We ran rev-vdW-DF2 on an ordered monolayer of the alcohol C4H10O (R-OH → RO* + H*, R = butyl, H* on a surface anion) on alpha-phase Al2O3 with a clean exposed (0001) plane (2.56 molecules per nm², 1 per cell) (remark: not checked against measurements) and found that its ΔE_rxn per molecule (vs uncoated surface + gas, negative if favourable) is -2.17 eV and its ΔE_rxn per unit area (vs uncoated surface + gas, negative if exothermic) is -5.6 eV/nm².
When an ordered monolayer of the alcohol C4H10O (R-OH → RO* + H*, R = butyl, H* on a surface anion) on bare (-111)-oriented monoclinic HfO2 surface (4.58 molecules per nm², 2 per cell) is calculated with optB88-vdW on rev-vdW-DF2 geometries (remark: not checked against measurements; protons moved, so the layer isn't quite the equation's product), the ΔE_rxn per molecule (vs uncoated surface + gas, negative if favourable) is -1.88 eV.
We ran BEEF-vdW on rev-vdW-DF2 geometries on an ordered monolayer of the alkyne C8H6 (R-C≡CH → RCC* + ½ H2, R = phenyl) on clean Mo(110) (4.09 molecules per nm², 2 per cell) (remark: not checked against measurements) and found that its ΔE_rxn per molecule (vs uncoated surface + gas, negative if favourable) is -3.15 eV and its substrate work function before coating is 4.79 eV.
We ran rev-vdW-DF2 on an ordered monolayer of the thiol C2H6S (R-SH → RS* + ½ H2, R = ethyl) on bare Ru(0001) (3.97 molecules per nm², 1 per cell) (remark: not checked against measurements) and found that its ΔE_rxn per molecule (vs uncoated surface + gas, negative if favourable) is -2.29 eV, its ΔE_rxn per unit area (vs uncoated surface + gas, negative if exothermic) is -9.1 eV/nm² and its substrate work function before coating is 5.36 eV.
We ran optB88-vdW on rev-vdW-DF2 geometries on an ordered monolayer of the thiol C18H38S (R-SH → RS* + H*, R = octadecyl, H* on a surface anion) on pristine (101) face of TiO2 in the anatase structure (3.45 molecules per nm², 2 per cell) (remark: not checked against measurements; protons moved, so the layer isn't quite the equation's product) and found that its ΔE_rxn per molecule (vs uncoated surface + gas, negative if favourable) is -2.95 eV.
We ran rev-vdW-DF2 on an ordered monolayer of the sulfonic acid C10H5F17O3S (R-SO3H → RSO3* + ½ H2, R = 1H,1H,2H,2H-perfluorodecyl) on clean Cu(111) (2.6 molecules per nm², 1 per cell) (remark: not checked against measurements) and found that its ΔE_rxn per molecule (vs uncoated surface + gas, negative if favourable) is -1.53 eV, its ΔE_rxn per unit area (vs uncoated surface + gas, negative if exothermic) is -4.0 eV/nm² and its substrate work function before coating is 5.08 eV.
We ran BEEF-vdW on rev-vdW-DF2 geometries on an ordered monolayer of the alkyne C8H6 (R-C≡CH → RCC* + ½ H2, R = phenyl) on clean W(110) (3.54 molecules per nm², 1 per cell) (remark: not checked against measurements) and found that its ΔE_rxn per molecule (vs uncoated surface + gas, negative if favourable) is -3.60 eV and its substrate work function before coating is 5.05 eV.
When an ordered monolayer of the carboxylic acid C11H5F17O2 (R-COOH → RCOO* + H*, R = 1H,1H,2H,2H-perfluorodecyl, H* on a surface anion) on bare Cu2O(111) (3.23 molecules per nm², 1 per cell) is calculated with rev-vdW-DF2 (remark: not checked against measurements; a non-stoichiometric surface may be more stable; includes a rearrangement of the surface), the ΔE_rxn per molecule (vs uncoated surface + gas, negative if favourable) is -2.23 eV and the ΔE_rxn per unit area (vs uncoated surface + gas, negative if exothermic) is -7.2 eV/nm².
When an ordered monolayer of the phosphonic acid C10H6F17O3P (R-PO(OH)2 → RPO3H* + H*, R = 1H,1H,2H,2H-perfluorodecyl, H* on a surface anion) on bare (001)-oriented monoclinic WO3 surface (3.69 molecules per nm², 2 per cell) is calculated with r2SCAN+rVV10 on rev-vdW-DF2 geometries (remark: not checked against measurements; protons moved, so the layer isn't quite the equation's product), the ΔE_rxn per molecule (vs uncoated surface + gas, negative if favourable) is -2.90 eV.
When an ordered monolayer of the phosphonic acid C4H11O3P (R-PO(OH)2 → RPO3H* + ½ H2, R = butyl) on bare TiN(100) (4.48 molecules per nm², 2 per cell) is calculated with BEEF-vdW on rev-vdW-DF2 geometries (remark: not checked against measurements), the ΔE_rxn per molecule (vs uncoated surface + gas, negative if favourable) is -2.83 eV and the substrate work function before coating is 3.14 eV.
When an ordered monolayer of the alcohol C12H26O (R-OH → RO* + H*, R = dodecyl, H* on a surface anion) on bare (-111)-oriented monoclinic ZrO2 surface (4.51 molecules per nm², 2 per cell) is calculated with r2SCAN+rVV10 on rev-vdW-DF2 geometries (remark: not checked against measurements; protons moved, so the layer isn't quite the equation's product), the ΔE_rxn per molecule (vs uncoated surface + gas, negative if favourable) is -2.36 eV.
When an ordered monolayer of the phosphonic acid C11H23O3P (R-PO(OH)2 → RPO3H* + ½ H2, R = undec-10-enyl) on bare Co(0001) (4.76 molecules per nm², 1 per cell) is calculated with BEEF-vdW on rev-vdW-DF2 geometries (remark: not checked against measurements), the ΔE_rxn per molecule (vs uncoated surface + gas, negative if favourable) is -1.96 eV and the substrate work function before coating is 5.14 eV.